Calculated properties

| formula | symmetry | functional | remark | mean atomic volume [A^3/atom] |
|---|---|---|---|---|
| Mn2Ru4Al3In3 | I4/mmm | PBEsol | doubtful: two programs disagree under PBEsol | 15 |
| OsSi2 | P4/mmm | HSE06 | - | 14 |